DFT results

| Crystal | Functional | Remark | Result |
|---|---|---|---|
| amorphous Ga19Ge14Te67 | r²SCAN+rVV10 | a learned potential made the glass | harmonic phonon specific heat at 100 K 0.179 J/g·K; harmonic phonon specific heat at 150 K 0.203 J/g·K; harmonic phonon specific heat at 200 K 0.213 J/g·K; harmonic phonon specific heat at 250 K 0.219 J/g·K; harmonic phonon specific heat at 300 K 0.222 J/g·K; harmonic phonon specific heat at 400 K 0.225 J/g·K |
| amorphous Si53H26N11C10 (mass density 2.254 g cm⁻³) | r²SCAN+rVV10 | a learned potential made the glass; the alloy has partly unmixed | harmonic phonon specific heat at 500 K 1.04 J/g·K; harmonic phonon specific heat at 600 K 1.11 J/g·K |